Computed values

- triclinic NbP<sub>2</sub>S<sub>6</sub> in P1: r2SCAN+rVV10 cell volume per atom 22.2 Å3/atom
- tetragonal NpOAt in P4/nmm: r2SCAN+rVV10 cell volume per atom 26.1 Å3/atom